HF2⁻ etching of the Si-H bond of the SiH2(CH3)-H cluster (model for H-rich SiC or SiCO) in water, 3 additional explicit water molecules, 1 M etchant, associative mechanism by PBE0-D3(BJ)/SMD//B3LYP-D4 (remark: this method missed its lab check; the change with temperature is unreliable) → per-bond log10 TST rate (rate in s⁻¹) for 1 M etchant at T = 80 °C -0.7
the reaction cyclo[CH2CH2CHCHCH]* → CpH* + H* on Ir(100) by RPBE//rev-vdW-DF2 (remark: not checked against measurements) → reaction energy with each species adsorbed separately -0.69 eV
amorphous Ga-Zn oxide (Ga:Zn = 5:1), Ga atom (with a share of the trapped electrons; neighbours O at 1.86, 1.91 and 1.92 Å; nearest metal Ga at 2.49 Å; 1.53 Å from the defect) at an O vacancy (charge 0; the missing O was bonded to 3 Ga; nearest metals Ga at 1.5 Å, Ga at 1.5 Å, Ga at 2.4 Å, Ga at 2.9 Å and Ga at 3.3 Å) by HSE06 on r²SCAN geometries (remark: such values missed their lab check; a learned potential made the glass) → ⁷¹Ga C_Q -19.8 MHz, asymmetry parameter η of the electric field gradient tensor 0.24
Ga DB backed by three N atoms near the GaN(1-100)/SiO2 interface, 0.7 Å into the GaN from interface 1, total charge +1, reaction: Ga-H + H on an anion → bare Ga + H2 by r²SCAN (remark: one path at one site in one model; the H2 is bound to the site; the end is hardly a minimum; not checked against measurements) → activation energy of the reverse reaction 0.03 eV, total-energy change from initial to final state 0.19 eV
am-InGaZnO4, O atom (bonded to 1 In, 1 Ga and 1 Zn; 2.63 Å from the defect) at an O vacancy with one H 4.1 Å away (charge -1; as H on metal; the missing O was bonded to 2 Ga and 1 Zn; the metals nearest to the vacant site are In at 2.0 Å, In at 2.1 Å, In at 2.4 Å, Ga at 2.8 Å and Ga at 3.5 Å) by HSE06 on r²SCAN geometries (remark: such values missed their lab check; a learned potential made the glass; it may ionize in a larger cell; metals trap two of the electrons, and in HSE06 such forms are almost never as stable as charge +1) → ¹⁷O quadrupole coupling constant (C_Q) 5.98 MHz
4H-carborundum, P_Si-N_i complex, 4H polytype, charge +1, C1 symmetry, atom: the defect's N, with 1 C and 2 Si as neighbours by r²SCAN → highest single-atom vibrational wavenumber with all other atoms frozen 1020 1/cm, Einstein-oscillator wavenumber ν̃_E for one atom vibrating along its second-stiffest axis in an otherwise rigid lattice 898 1/cm, Einstein wavenumber along the softest principal axis (all other atoms fixed) 351 1/cm
(101) surface of α-cristobalite SiO2 with a single-silanol density of 4.9 nm⁻², O atom (in Cl3HOV; bonded to H and V; donating an H bond to O) of the adsorbed product of the step O-H* + VOCl3 → O-VCl3(OH)*, coverage = 0.61/nm2 by PBEsol ΔSCF on r²SCAN+rVV10 geometries (remark: its lab check passed, but had no case like this; the product may have lower forms) → O 1s binding energy (referenced to the vacuum level of the adsorbate-free surface, calibrated to one measured line) 537.65 eV, O 1s CLS relative to the substrate component -0.29 eV
intermediate of the gas-phase ligand exchange Mo(N(CH3)2)4 + AlH3 → MoH(N(CH3)2)3 + AlH2(N(CH3)2), spin multiplicity 1, containing both the breaking and the forming bonds by ωB97X-V → separation of the aluminum and nitrogen atoms between which the reaction forms a bond 1.94 angstrom, MBO(Al–N) for the bond formed during the reaction 0.63
thermal atomic layer deposition of NiSi on Ni/Si-terminated NiSi(111) using Ni(Me-amd)2 followed by SiH2I2, doses: 10 Pa for 2 s then 100 Pa for 10 s, with 5 s purges, Me-amd: N,N'-dimethylacetamidinate by a mean-field microkinetic model on optB88-vdW//rev-vdW-DF2 (worse than guessing on published processes) (remark: this model missed its lab check; growth from the precursor alone may be false; the precursor already loosens a ligand as it lands; the model has no sink for the precursor's carbon, so any that stays limits growth; unlimited, CVD-like growth from an endless supply of gas, off the film's composition, with solid C favoured; the precursor alone deposits more if its residues can form a compound) → net Si growth per cycle at 400 °C 4.2 atoms/nm²
bilayer of H-MoSTe (S-Mo-Te from the bottom) on H-MoSTe (Te-Mo-S from the bottom) in AbA AbA stacking, stacking listed bottom to top, anions in uppercase by rev-vdW-DF2 (remark: not checked against measurements; sensitive to the choice of valence shells) → ΔE_tot w.r.t. AbA BcB stacking 89.47 meV per unit cell, d_int (distance between the layers' facing atomic planes) 3.585 angstrom
HfC (Fm-3m), in tension along [110], other stresses relaxed by r²SCAN → ε_trans along [001] at ε_axial = +15% -2.6 %
reaction Rh(MeCp)(chd)* → Rh(chd)* + (MeCp)* on Rh(111) precovered with 1.3 (MeCp) per nm², 1.57 nm² cell, chd: 1,3-cyclohexadiene by harmonic transition-state theory on r²SCAN+rVV10//rev-vdW-DF2 (remark: the same calculation in rev-vdW-DF2 missed its lab check on clean surfaces' barriers; any barrier to entering the layer is left out; the saddle is mainly another motion than the bond's breaking; the slab's lower magnetic state isn't used; may be too fast, as any rise to the separated fragments isn't counted) → log10(sr) at 300 °C, with sr the reactive sticking coefficient without blocking by the layer 0.0
regular C-C bond plus Cl near the SiO2-on-4H-SiC interface, polar faces, model 4, 1.1 Å from the SiO2/4H-SiC(0001) Si-face interface (interface 1), on the 4H-SiC side by HISS (remark: one site in one model; the passivant doesn't stay bonded at the defect; the defect moves or rebonds away from this site; its depth differs with its charge; the same calculation in HSE06 missed its lab check) → thermodynamic charge-state transition energy (+1/-1) measured from the valence band top of 4H-SiC 1.66 eV
reactant complex of the gas-phase abstraction Ir(EtCp)(CO)2 + CH3 → Ir(cyclo[C(CH2CH2)CHCHCHCH])(CO)2 + CH4, doublet spin state by ωB97M-V//ωB97X-D3(BJ) (remark: not checked against measurements) → enthalpy relative to the separated reactants at 298 K -5.3 kJ/mol
an O vacancy near the interface of orthorhombic HfO2(100) on amorphous SiO2, 1.9 Å into the amorphous SiO2 from interface 1, total charge 0, reaction: Si-Si + H2O → Si-OH + H-Si by r²SCAN+rVV10 + transition-state theory with a kT/h prefactor (remark: one path at one site in one model; the bonds that change differ from those named; not checked against measurements) → log₁₀ of the forward reaction rate (s⁻¹) including zero-point energy at 125 °C -13.1, log₁₀ of the forward reaction rate (s⁻¹) including zero-point energy at 400 °C -2.3, log10 of the ZPE-corrected reverse rate constant in s⁻¹ at 125 °C -7.5, log10 of the ZPE-corrected reverse rate constant in s⁻¹ at 400 °C 1.1
solid C7H20BNSi (SMILES [BH3-][N+]1([Si](C)(C)C)CCCC1), crystal of discrete molecules packed in P21/c, 4 f.u. in the primitive cell by rev-vdW-DF2 → average length of the B–N bonds 1.628 angstrom, average length of the Si–C bonds 1.872 angstrom, average length of the Si–N bonds 1.847 angstrom, minimum intermolecular H–H distance 2.16 angstrom, minimum intermolecular C–H distance 2.86 angstrom, minimum intermolecular B–H distance 3.02 angstrom
Al(N(CH3)2)2(Me-amd) adsorbed on Al-terminated Ni2Al3(10-11), Me-amd: N,N'-dimethylacetamidinate by r²SCAN+rVV10//rev-vdW-DF2 (remark: the same calculation in rev-vdW-DF2 missed its lab check on binding energies) → harmonic Gibbs free energy of adsorption at 10 Pa and 200 °C -1.55 eV, harmonic Gibbs free energy of adsorption at 10 Pa and 300 °C -1.16 eV, harmonic Gibbs free energy of adsorption at 10 Pa and 400 °C -0.78 eV
diffusion of the interstitial H along the Σ3 (111)[1-10] symmetric tilt grain boundary in rock-salt TiN by GGA-PBEsol (remark: not checked against measurements) → activation energy for migration along [1-10] 1.38 eV, activation energy for migration along [11-2] 1.38 eV, lowest activation energy for migration along the boundary minus that in the bulk 1.06 eV, migration barrier in the easiest direction minus the bulk's, plus the segregation energy -0.21 eV
W (Pm-3n), He migration by the interstitial mechanism by RPBE + harmonic transition-state theory on rescaled r²SCAN geometries and vibrations (remark: not checked against measurements; rough, as the barrier is comparable to kT; most of the impurity would be trapped at vacancies, so a measured diffusivity would be lower) → common logarithm of the diffusion constant in m² s⁻¹ at 100 °C -8.2, common logarithm of the diffusion constant in m² s⁻¹ at 400 °C -7.7, common logarithm of the diffusion constant in m² s⁻¹ at 800 °C -7.5, Arrhenius activation energy Ea of diffusion at 400 °C 0.08 eV, log10 D0 (D0 in m²/s, T = 400 °C) -7.1
gaseous Nb(NMe2)3, name: tris(dimethylamido)niobium by G0W0@ωB97X-D3(BJ)//ωB97X-D3(BJ) (remark: not checked against measurements) → BE of occupied level 7 (levels counted from the highest, degeneracies grouped) 11.2 eV, BE of occupied level 8 (levels counted from the highest, degeneracies grouped) 12.7 eV, BE of occupied level 9 (levels counted from the highest, degeneracies grouped) 13.0 eV, BE of occupied level 10 (levels counted from the highest, degeneracies grouped) 13.5 eV, BE of occupied level 11 (levels counted from the highest, degeneracies grouped) 13.7 eV, BE of occupied level 12 (levels counted from the highest, degeneracies grouped) 14.7 eV
Ga vacancy near the interface of an Al2O3 layer on an In0.5Ga0.5As(110) substrate, depth 5.0 Å into In0.5Ga0.5As from interface 1 (top In0.5Ga0.5As(110)/Al2O3 interface), bonded to 4 As by HSE06 (remark: one site in one model; includes a wider rearrangement of the stack; the defect moves or rebonds away from this site; not converged with the cell's size; this method missed its lab check) → Et − Ev (+1/-3), In0.5Ga0.5As 0.46 eV, trap level (+1/-3) below EC of In0.5Ga0.5As 0.06 eV, Et − Ev (+1/-3), a-Al2O3 4.52 eV, trap depth below the conduction band of amorphous Al2O3, +1/-3 transition 0.92 eV
bulk SnF4 (I4/mmm), etch reaction SnF4(s) + CH3SH(g) → SnF3(SCH3)(g) + HF(g) by HSE06-D3(BJ)//r²SCAN+rVV10 (remark: only r2SCAN+rVV10 has a lab check's verdict) → energy change of the overall reaction per etched atom 1.29 eV
amorphous As2Se3, reaction As-Se + H2 → As-H + H-Se of one molecule with one As-Se bond, at one 2.67 Å bond picked for a low transition state, with the attacked As bonded to 3 Se, and the leaving Se to 2 As at an angle of 108° to the bond by transition-state theory on r²SCAN+rVV10 (remark: not checked against measurements; a learned potential made the glass; may be several orders of magnitude too high; no tunnelling or back reaction) → log10 rate coefficient (s⁻¹, molecule already at the bond, 25 °C) -2.3, common logarithm of the rate per bond in s⁻¹ at sorption equilibrium with 1 bar of gas at 25 °C -13.9
aqueous cleavage of the Si-N bond of Si(SiH3)3-NHSiH3 (a cluster model of silicon-rich nitride) by acid hydrolysis with H3O⁺, 3 additional explicit water molecules, 1 M etchant, associative mechanism by ωB97M-V/SMD//B3LYP-D4 (remark: this method missed its lab check; the change with temperature is unreliable; rough, as its top isn't a saddle; ωB97M-V's Si-N barriers are far below those from measured etch rates) → ΔG‡(80 °C, largest rise from reactants or any earlier minimum) 48.6 kJ/mol, per-bond log10 TST rate (rate in s⁻¹) for 1 M etchant at T = 80 °C 5.7, ΔG‡(160 °C, largest rise from reactants or any earlier minimum) 61.2 kJ/mol, per-bond log10 TST rate (rate in s⁻¹) for 1 M etchant at T = 160 °C 5.6